{"compound": "half-Heusler RuZrTe", "method": "r2SCAN", "volume per atom [Å3/atom]": 21}
{"compound": "In₂₆TcP₂₆Se", "space_group": "F-43m, No. 216", "method": "r2SCAN+rVV10", "enthalpy of formation [eV/atom]": -0.3}
{"compound": "kappa-Co3AlC", "space_group": "Pm-3m", "method": "r2SCAN", "incompressibility [GPa]": 223}
{"compound": "OsRuMo₄Si₂", "space_group": "P4mm, No. 99", "method": "PBEsol", "rigidity modulus [GPa]": 109, "Young's modulus (Y) [GPa]": 287}